Simulation summary

* Sr2Pd3Ge (R-3m): r²SCAN average atomic basin volume of strontium from Bader analysis 17.7 Å3, average atomic basin volume of palladium from Bader analysis 22.0 Å3, average atomic basin volume of germanium from Bader analysis 20.6 Å3
* Na3MnSiO4(BO3) (P21/m, monoclinic): r2SCAN+U average atomic basin volume of sodium from Bader analysis 8.4 Å3, average atomic basin volume of manganese from Bader analysis 6.8 Å3, average atomic basin volume of silicon from Bader analysis 2.8 Å3, average atomic basin volume of boron from Bader analysis 1.7 Å3, average atomic basin volume of oxygen from Bader analysis 15.6 Å3